First-principles data

α-gallium nitride, complex formed by fluorine at an interstitial site and gallium-site calcium, most favourable atomic arrangement for each defect charge by HSE (remark: not checked against measurements) → lowest of the three principal elastic dipole components, charge -1, Fermi level pinned to the VBM (positive = lattice dilation) 20.0 eV, intermediate principal value of the force dipole tensor (elastic dipole, positive for dilation of the crystal) in the -1 charge state, E_F at the valence band top 22.8 eV, most positive principal value of the elastic dipole tensor for charge state -1, Fermi level pinned at the VBM (positive for an expansive defect) 24.1 eV
tetragonal hafnium oxide, hafnium-site cobalt by r2SCAN with HSE06 band edges (remark: such peaks were too low in GaN; this method missed its lab check on levels) → luminescence band maximum for radiative capture of an electron by the defect with charge -1 2.90 eV
the third transition state in the aqueous cleavage of the Sc-O bond of Sc(OH)2(H2O)-OSi(OH)3 (a cluster model of a silicate of Sc) by F⁻, 3 further explicit waters, etchant at 1 mol/L, a path on which the metal first binds the new group; at this point: Sc-O breaks by ωB97M-V/SMD//B3LYP-D4 → WBI of the Sc–O bond to the leaving group 0.07, charge of the central Sc in Knizia's intrinsic atomic orbital scheme 1.39 e, partial charge on the leaving oxygen from intrinsic atomic orbital analysis -0.89 e
clean Ru(0001) surface, band of the symmetric Ru-N stretch of NH bonded to three Ru (one mode per cell) at the reacting site after the step NH2* → NH* + H* (earlier: NH2 is adsorbed alone), in-plane cell area of 1.0 nm² by r2SCAN+rVV10 (remark: the product may have lower forms) → avg. bond length (stretching bonds) 2.007 Å, Cartesian interatomic force constant along the bond 10.1 eV/Å²
aqueous-phase In–N bond scission by HF + H₃O⁺ in the InN model cluster InCl₂(H₂O)-NHIn(OH)₂(H₂O), extra explicit H2O: 3, etchant: 1 mol/L, preassociated, pathway: metal binds incoming ligand first by ωB97M-V/C-PCM//B3LYP-D4 (remark: this method missed its lab check; a structure keeps a stray imaginary mode; includes the metal's uptake of water; the metal may hold too few waters; forms with a further bridge, which can be much lower, were left out) → free energy of the product complex with respect to the isolated reactants at 25 °C -177.0 kJ mol⁻¹
clean Mo(110) surface, band of the symmetric Mo-O stretch of O bonded to C and two Mo (2 modes per cell) at the reacting site after the step Ru(dmbd)(CO)3 → Ru(dmbd)(CO)2* + CO* (dmbd = 2,3-dimethylbutadiene), in-plane cell area of 1.1 nm² by r2SCAN+rVV10 (remark: such values missed their lab check in r2SCAN+rVV10; the product may have lower forms) → intensity-weighted average harmonic wavenumber 361 1/cm, harmonic wavenumber with deuterium substituted for hydrogen 361 1/cm
clean GaP(110), etch step CF4(g) → CF3 (near the surface, with no covalent bond to it) + F (on 1 Ga) (CF4 breaking its C-F bond), surface area of 1.25 nm² per cell by RPBE//r2SCAN+rVV10 (remark: not checked against measurements; its electronic state is in doubt) → reaction energy relative to the separated reactants 2.15 eV
amorphous phase of In-Ga-Zn-O with 2:1:2 cation stoichiometry, O atom (neighbours Ga at 1.93 Å (which has 3 O), In at 2.06 Å (5 O), In at 2.08 Å (4 O); 2.99 Å from the defect) at an O vacancy (charge 0; the missing O was bonded to 1 In, 1 Ga and 1 Zn; nearest metals Ga at 1.7 Å, Zn at 1.8 Å, Zn at 2.6 Å, In at 2.9 Å and Ga at 3.7 Å) by r2SCAN with a full core hole (remark: such values missed their lab check; a learned potential made the glass) → O K-edge XAS onset shift vs. the same atom in the defect-free structure -0.86 eV, O K-edge NEXAFS centroid shift referenced to the same atom without the defect 0.03 eV
CH₃C(O)OOH + SiH₂(OH)(SiH₃) → CH₃COOH + SiH(OH)₂(SiH₃) (in water), 1 M in pure H2O, no dissociation, no explicit solvent waters by PBE0-D3(BJ)/SMD//B3LYP-D4 (remark: checked against only a few measurements) → reaction free energy at 25 °C -429.8 kJ mol⁻¹
monoclinic ZrO₂(010) slab contacted on both sides by TiN(001), with a surplus of 5.5 O atoms nm⁻², O atom (bonded to 1 Ti at 1.92 Å and 2 Zr at 2.02 to 2.27 Å; 2.8 Å from the defect's centre; 2.1 Å into the monoclinic ZrO2(010) from the electrode's outer plane) at C on N's site (in the electrode's outer plane) in a stack by r2SCAN ΔSCF (remark: atoms' shifts narrowly missed their lab check; one small model of the interface; the oxide's binding energies are probably too high) → Fermi-level-referenced O 1s binding energy (calibrated with one measured line) 529.92 eV
Se atom substituted for the As of an As dangling bond backed by one As, one Ga and one In, near the interface of Al₂O₃ on As-terminated In₀.₅Ga₀.₅As(001), at a depth of 0.9 Å in In₀.₅Ga₀.₅As, measured from interface 1 between its upper As-terminated (001) face and Al₂O₃ by HSE (remark: one site in one model; a metastable level; includes a wider rearrangement of the stack; this method missed its lab check) → thermodynamic charge-state transition energy (-1/-2) from the valence band top of In₀.₅Ga₀.₅As 0.04 eV
bond cleavage in N₂O* to yield NO* and N* on Ir(111) with an acetylacetonate adlayer of 3.1 ligands nm⁻², 1.61 nm² cell, acac: acetylacetonate by r2SCAN+rVV10//rev-vdW-DF2 (remark: the same calculation in rev-vdW-DF2 missed its lab check on clean surfaces' barriers; an adsorbed state may be short-lived; the layer has a lower arrangement that the search missed; the barrier may be far too high, as the path may not begin at the reactant's lowest pose; the search may have missed a lower arrangement of the layer) → intrinsic activation energy of the surface step, from the adsorbed reactant 1.01 eV
near-interface H_i at the GaN(1-100)/SiO₂ interface, 0.1 Å from interface 1 in a-SiO₂, bonded to 1 O for q = +1 and to 1 Si for q = -1 by HSE (remark: one site in one model; the H stays a proton, with its electrons on the stack's own atoms; its depth differs with its charge; this method missed its lab check) → effective electron correlation energy, U_eff, of the defect in charge state 0 -1.01 eV
cubic CuBe [Pm-3m, no. 221], under [111] uniaxial tensile stress by r²SCAN (remark: past the first instability in r2SCAN) → lowest vibrational frequency of a small supercell strained 12.5% in tension (rigid translations removed, imaginary shown as negative) -1.60 THz, lowest vibrational frequency of a small supercell strained 20% in tension (rigid translations removed, imaginary shown as negative) -4.71 THz
cubic NiSi₂ (nickel disilicide) [Fm-3m, no. 225], cadmium impurity atoms dissolved, element-rich limits at μ_i = μ_i(pure element) or where a vacancy formation energy reaches zero, other compounds neglected by PBEsol on r2SCAN geometries (remark: the same calculation in r2SCAN missed its lab check; this route is in doubt) → equilibrium activation energy Q for diffusion via Si vacancies in the Ni-rich limit, measured from its lowest-energy site 1.32 eV, Q (V_Si mechanism, equilibrium, Si-rich, from the most stable site) 2.00 eV
HfZrO4 [Pc], F on O's site next to W on Hf's site, polar orthorhombic phase, Hf and Zr in alternate (001) planes, charge 0, spin 3/2, on the O site with 2 Hf and 1 Zr at a mean 2.11 Å, about C1 symmetry, nucleus: Zr with 7 O at 2.04 to 2.29 Å, 3.42 Å from the atom with the most spin by r2SCAN on HSE06 geometries → spin density integrated over the atom's Voronoi cell 0.015 electrons